Computed values

r2SCAN run on Ru_i in amorphous W50Si20N30, largest-void insertion with ionic relaxation, mean of the per-site values (remark: this method missed its lab check; a learned potential made the glass; single hops understate the barrier to diffusion) finished: lowest barrier for a single hop = 1.39 eV, dissolution energy at the saddle point of the lowest-barrier hop, relative to bulk Ru = 1.62 eV
r2SCAN run on InGaZnO4 (amorphous, quench rate = 270 K/ps), O atom (bonded to 2 In and 2 Zn; 3.61 Å from the defect) at an O vacancy (charge +2; the missing O was bonded to 1 In, 1 Ga and 1 Zn; nearest metals In at 2.6 Å, Zn at 2.7 Å, Zn at 2.8 Å, Ga at 2.9 Å and In at 3.1 Å) (remark: such values missed their lab check; a learned potential made the glass; includes a lasting rearrangement of the glass) finished: ¹⁷O quadrupolar coupling constant C_Q = 2.74 MHz, electric field gradient asymmetry parameter = 0.62
scalar-relativistic CCSD(T) run on an isolated pair of neutral H and Te atoms, lowest electronic state found, relative to the separate atoms (remark: not checked against measurements) finished: pair interaction energy at an interatomic distance of 0.05 Å = 9689.3 eV, pair interaction energy at an interatomic distance of 0.07 Å = 6046.8 eV, pair interaction energy at an interatomic distance of 0.1 Å = 3509.1 eV, pair interaction energy at an interatomic distance of 0.125 Å = 2426.9 eV, pair interaction energy at an interatomic distance of 0.15 Å = 1772.2 eV, pair interaction energy at an interatomic distance of 0.2 Å = 1058.7 eV
ωB97X-D3(BJ) run on gaseous GaH3(CO)⁺, doublet, cation of: carbonyltrihydridogallium finished: Hirshfeld charge on Ga = 0.60 e, minimum Hirshfeld atomic charge q(H) = -0.02 e, highest Hirshfeld charge on any H atom = 0.06 e, Hirshfeld charge of the carbonyl ligand = 0.31 e, integrated spin density on the Ga atom (Hirshfeld partitioning) = 0.34, least positive Hirshfeld spin population of any hydrogen atom = -0.01
CCSD(T)//ωB97X-D3(BJ) run on gas-phase dissociation AlCl(OSiMe3) → AlCl + OSiMe3 (remark: not checked against measurements) finished: bond dissociation energy at 0 K = 3.74 eV
HSE06-D3//r²SCAN+rVV10 run on Cl2 on chlorine-terminated monoclinic HfO2(-111) with terminal and bridging Cl densities of 2.3 and 6.9 per nm², molecular adsorbate, areal density 0.76 nm⁻² (remark: not checked against measurements) finished: adsorption energy E_ads (negative = exothermic) = -0.34 eV
CCSD(T)//PBE0-D3(BJ) run on the gas-phase reaction GaH2Ph → GaH + C6H6 (remark: not checked against measurements) finished: reaction enthalpy at 298 K = 58.2 kJ/mol
r2SCAN run on wurtzite AlN alloyed with Cr at 8.33% of the cation sites, fully relaxed, single Al44Cr4N48 SQS (remark: the cell is held, and may deform if free) finished: static dielectric constant perpendicular to c at fixed strain = 8.91, static dielectric tensor component ε33 at fixed strain = 10.18
r²SCAN on r²SCAN+rVV10 geometries run on a-CaMgSi2O6, reaction Si-O + H2O → Si-OH + H-O of one molecule with one Si-O bond, for a representative 1.68 Å bond between the Si under attack (bound to 4 O) and the leaving-group O (bound to 2 Si and 1 Ca, at 89° and 124° to the bond) (remark: barely checked against measurements; a learned potential made the glass; other bonds change too; probably about 0.2 eV too low, to judge by coupled cluster on molecules; the search is unsure in glasses with a metal; includes a lasting rearrangement of the glass) finished: saddle-point energy (isolated molecule + pristine glass taken as zero) = 1.66 eV
scalar-relativistic r²SCAN run on isolated neutral Cr–Tc diatomic system, lowest state found, a positive value means Tc is the positive end of the dipole finished: μ(R = 0.25 Å) = 1.20 D, μ(R = 0.3 Å) = 2.49 D, μ(R = 0.35 Å) = 1.44 D, μ(R = 0.4 Å) = -0.15 D, μ(R = 0.45 Å) = -1.70 D, μ(R = 0.5 Å) = 0.90 D
harmonic transition-state theory on rev-vdW-DF2 run on the reaction SiICH3* → CH3* + SiI* on Si-terminated TiSi(210) (axes b < c < a) (remark: this method missed its lab check on barriers) finished: log10(kf/s⁻¹) at 200 °C = 0.9, log10(kf/s⁻¹) at 300 °C = 3.0, log10(kf/s⁻¹) at 400 °C = 4.5, log10 of the reverse rate constant in s⁻¹ at 300 °C, per site at unit coverages = 8.5
r²SCAN+rVV10 run on clean W(110) surface, reaction WCl5 → WCl4* + Cl* at a full inhibitor layer of butanethiol (bound by BuSH → C4H9* + S* + ½ H2; 2.7 per nm²), in-plane cell area 1.48 nm² (remark: not checked against measurements; the inhibitors move aside, over an unknown barrier; the top may be a constrained point on the way into the layer) finished: transition-state energy relative to the separated reactants = -1.33 eV
LAK run on Hf2Ni2Sn in P4/mbm, r2SCAN structure finished: ρ₀λ product along a (constant mean free path approximation) = 42.5 ×10⁻¹⁶ Ω m², ρλ along the c axis at constant λ = 7.96 ×10⁻¹⁶ Ω m², resistivity scaling figure of merit ρλ (constant-λ approximation, from orientation-averaged σ) = 17.4 ×10⁻¹⁶ Ω m²
ωB97M-V//ωB97X-D3(BJ) run on F atom elimination from SiF3(SH) upon gas-phase electron capture to leave the SiF2(SH)⁻ anion (remark: not checked against measurements) finished: thermodynamic threshold (T = 0 K) = 4.43 eV
transition-state theory on HSE06-D3(BJ)//r²SCAN+rVV10 run on 4H-SiC(0001), with one OH on each top Si atom, reaction O-H* + Hf(NMe2)4 → O-Hf(NMe2)3* + HNMe2 (first ligand exchange), in-plane supercell area 0.98 nm² (remark: r2SCAN+rVV10 missed its lab check on barriers; a barrierless path may exist; a lower path may exist; on the hexagonally stacked one of this polytype's two terraces) finished: log10 of the rate constant in s⁻¹ from the adsorbed state at 100 °C = 10.8, log10 of the rate constant in s⁻¹ from the adsorbed state at 200 °C = 11.2, log10 of the rate constant in s⁻¹ from the adsorbed state at 300 °C = 11.5, log10 of the rate constant in s⁻¹ from the adsorbed state at 400 °C = 11.7
transition-state theory on r²SCAN-D4//PBE0-D3(BJ) run on gas-phase reaction SiMe(OMe)3 → SiHMe(OMe)2 + HCHO (remark: not checked against measurements) finished: log10 k∞ (s⁻¹) at 200 °C = -19.4, log10 k∞ (s⁻¹) at 300 °C = -13.8, log10 k∞ (s⁻¹) at 400 °C = -9.8
r2SCAN run on amorphous In-Ga-Zn oxide (In:Ga:Zn = 4:1:1), O atom (bonded to 2 In and 1 Ga; 2.40 Å from the defect) at an O vacancy holding two H (charge +2; as one H on metal and a hydroxyl; the missing O was bonded to 2 In, 1 Ga and 1 Zn; nearest metals In at 1.6 Å, Ga at 2.4 Å, In at 2.5 Å, Zn at 2.8 Å and In at 3.7 Å) (remark: not checked against measurements; a learned potential made the glass; without the cell's charged background, about 0.2 eV higher per unit of positive charge; with the core hole its sign may differ) finished: O 1s XPS binding energy shift (initial-state approximation) referenced to the mean of all O sites in the defect-free film = 0.38 eV, defect-induced initial-state shift in the O 1s binding energy of the same atom = 0.31 eV
r²SCAN on HSE06 geometries run on alpha-alumina in R-3c, P at the Al position (P_Al), charge state -3, total spin 1/2, approximate point group C1 (remark: this charge is never the stable one) finished: N↑ − N↓ summed over all Al atoms = 0.06 electrons, N↑ − N↓ summed over all O atoms = 0.37 electrons, N↑ − N↓ summed over all P atoms = 0.57 electrons
r2SCAN run on interstitial B at the coincidence interface of RuAl(110) with Ti-terminated TiN(111), one solute atom per 1.64 nm², with TiN strained 1.7% and -1.2% to fit a 13:21 surface-cell match at 11.3° rotation (remark: not checked against measurements; an idealized interface, with no sites tried inside the TiN; the conductor would break within itself first) finished: free-surface segregation energy from an interstitial site in bulk RuAl (negative if bound), solute on the TiN fracture surface = -0.11 eV
r²SCAN+rVV10 run on perovskite-type SrTiO3/BaZrO3 superlattice with (001) interfaces, monoclinic Pc, 1:1 cation planes per period, zero-stress geometry (remark: not checked against measurements) finished: fractional contribution of oxygen to the valence band edge = 0.99, proportion of the conduction band edge derived from titanium states = 0.85, proportion of the conduction band edge derived from oxygen states = 0.12
ωB97M-V on a saddle from the learned potential OrbMol-v2 run on gas-phase oxidative addition Ru(Me-amd)2(CO) + HCl → RuH(Me-amd)2Cl(CO), Me-amd: N,N'-dimethylacetamidinate (remark: not checked against measurements; DFT didn't confirm this saddle) finished: saddle-point electronic energy relative to the reactant asymptote on the singlet PES (step 2 of 2) = -33.7 kJ/mol
harmonic transition-state theory on RPBE//rev-vdW-DF2 run on *CHCHCHCHCHO + *O → *CHCHCHCHCO + *OH on Co(0001) finished: log10 of the forward rate coefficient in s⁻¹ per surface site at 200 °C, for unit coverages of the reactants = 2.0, log10 of the forward rate coefficient in s⁻¹ per surface site at 300 °C, for unit coverages of the reactants = 4.0, log10 of the forward rate coefficient in s⁻¹ per surface site at 400 °C, for unit coverages of the reactants = 5.4, log10 of the reverse rate constant in s⁻¹ at 300 °C, per site at unit coverages = 4.7
r2SCAN run on tantalum disilicide in P6_222, off-center Cl on the Ta site (remark: not checked against measurements) finished: defect formation energy relative to the lowest-energy Cl site at the Ta-rich limit where a native defect becomes spontaneous = 4.92 eV, defect formation energy relative to the lowest-energy Cl site at the Si-rich limit where a native defect becomes spontaneous = 0.00 eV, formation energy above that of the most favorable Cl site, for chemical potentials at the middle of their allowed range = 1.80 eV
r²SCAN ΔSCF run on a-InGaO (In:Ga = 1:1), O atom (neighbours Ga at 1.86 Å (which has 5 O), In at 2.05 Å (5 O), In at 2.24 Å (6 O)), sample 3, generated by quenching, no defect introduced (remark: not checked against measurements; a learned potential made the glass) finished: O 1s binding energy relative to the average for oxygen in the defect-free film = -0.27 eV
PW6B95-D3(BJ)//ωB97X-D3(BJ) run on vapor-phase conversion of BCl3 and SiH2I2 into BCl2I and SiH2ClI by exchange of ligands (remark: not checked against measurements) finished: enthalpic barrier at 298 K from infinitely separated reactants along the singlet reaction path = 114.8 kJ/mol
r²SCAN with HSE06 band edges run on ordered Ga0.125Al0.875N in Cm, S at the N position (S_N), ordered alloy, 4b site with 4 Al nearest neighbors at an average distance of 1.89 Å, chemical potentials set to those of the pure elements (remark: a lower state may be missing; not converged with the cell's size; not checked against measurements) finished: formation energy (EF = Eg/2) = 2.13 eV, q minimizing the formation energy E_f(q) at EF = Eg/2 above the VBM = 1 e
transition-state theory with Eckart tunneling on PW6B95-D3(BJ)//ωB97X-D3(BJ) (ωB97X-V for some structures) run on the gas-phase ligand exchange RuCl4 + SiH3N(CH3)2 → Ru(N(CH3)2)Cl3 + SiH3Cl (remark: not checked against measurements; a ground state's spin is unsure; overstated, as the saddle lies below the reactants) finished: log10 of the high-pressure-limit rate constant (cm³ molecule⁻¹ s⁻¹) at 100 °C = -12.0, log10 of the high-pressure-limit rate constant (cm³ molecule⁻¹ s⁻¹) at 200 °C = -12.8, log10 of the high-pressure-limit rate constant (cm³ molecule⁻¹ s⁻¹) at 300 °C = -13.3, log10 of the high-pressure-limit rate constant (cm³ molecule⁻¹ s⁻¹) at 400 °C = -13.6
rev-vdW-DF2 run on α-cristobalite SiO2(101) surface with 4.9 single silanol groups per nm², band of the Ru-C stretch of CH bonded to two C and Ru (mixed with the skeletal bend at Ru bonded to five C and two O; skeletal bend at CH bonded to two C and Ru; one mode per cell) at the reacting site after the step O-H* + Ru(EtCp)(dmpd) → O-Ru(EtCp)* + Hdmpd (dmpd = 2,4-dimethylpentadienyl), 1.6 nm² per periodic cell (remark: the product may have lower forms) finished: mean bond distance of the stretching bonds = 2.126 Å
r²SCAN + transition-state theory run on an interstitial H2 molecule in amorphous In-Ga oxide (In:Ga = 3:1), mean over sites beside voids (remark: a learned potential made the glass; not checked against measurements) finished: log10 rate of the lowest-barrier H2 diffusion hop, in s⁻¹, charge state 0, T = 100 °C = 1.6, log10 rate of the lowest-barrier H2 diffusion hop, in s⁻¹, charge state 0, T = 250 °C = 4.7, log10 rate of the lowest-barrier H2 diffusion hop, in s⁻¹, charge state 0, T = 400 °C = 6.5
PBE0-D3(BJ)//ωB97X-D3(BJ) run on electron-induced cleavage of a free NbO(OH)2 molecule into neutral NbO(OH), the OH⁺ fragment ion and 2 outgoing electrons (remark: not checked against measurements) finished: thermodynamic threshold (T = 0 K) = 18.15 eV
B2GP-PLYP-D3(BJ)//ωB97X-D3(BJ) run on gas-phase ion-pair formation e⁻ + SiEt3Cl → SiEt3⁺ + Cl⁻ + e⁻ (remark: not checked against measurements) finished: thermodynamic threshold (T = 0 K) = 7.47 eV
PBE0-D3(BJ)/SMD//B3LYP-D4 run on the aqueous cleavage of the Zn-O bond of Zn(OH)(H2O)2-OGa(OH)2(H2O) (a cluster model of an oxide of In, Ga, Zn or Sn, such as IGZO or ITO) by HF, 3 further explicit waters, etchant at 1 mol/L, a path on which the metal first binds the new group (remark: this method missed its lab check; the change with temperature is unreliable; the metal has fewer neighbors than in many solids, so may react far more easily than its film; the metal may hold too few waters; ωB97M-V's barriers on metals are below measured ones; forms with a further bridge, which can be much lower, were left out) finished: decadic logarithm of the Eyring–Polanyi rate per bond in s⁻¹ at 80 °C with etchant at 1 mol dm⁻³ = 8.7